Simulation summary

According to HSE06 hybrid DFT, interstitial H in amorphous In-Ti oxide (In:Ti = 5:1) (18 sampled sites that can trap electrons, Fermi level at the conduction band minimum) (remark: a learned potential made the glass; not checked against measurements; single trapped electrons weren't searched, and may be lower in hybrids) has a proportion of sites with equilibrium charge state +1 of 100 %.
At the HSE06 + one-dimensional multiphonon theory level, a substitutional Cr impurity at the B site (Cr_B) in c-BN (spin-polarized, total moment 4 μB at charge state -1 and 5 μB at charge state -2) (remark: the carrier changes its orbital on the way; such values missed their lab check badly, and real capture can be far faster) shows an electron capture cross-section σn at 300 K via direct multiphonon emission, defect charge q = -1 before capture of 3.2e-18 cm², an electron capture cross-section σn at 150 K via direct multiphonon emission, defect charge q = -1 before capture of 5.1e-19 cm², an electron capture cross-section σn at 450 K via direct multiphonon emission, defect charge q = -1 before capture of 7.3e-18 cm², a direct multiphonon rate coefficient for electron capture at T = 300 K into the defect with initial charge q = -1 of 5.9e-11 cm³/s and a thermal activation energy of σn near 300 K, electron capture at q = -1 of 0.06 eV.